H_O in a-InGaO (In:Ga = 1:2) was studied in DD-PBE0 (remark: a learned potential made the glass; not checked against measurements), where its std. dev. of the lowest single-hop energy barrier over sites, H migration among metal sites, charge state +1 equals 0.75 eV and its standard deviation over sites of the lowest single-hop barrier, charge +1, from H on metal to a hydroxyl equals 0.23 eV.

Within HSE06 (relaxed in HSE06), an O vacancy holding one H in amorphous In-Zn oxide (In:Zn = 5:1) (remark: a learned potential made the glass; not checked against measurements; in r2SCAN it would probably ionise first at some sites) is found to have a standard deviation over sites of the lowest single-hop barrier, charge +1, from H on metal to a hydroxyl of 0.37 eV.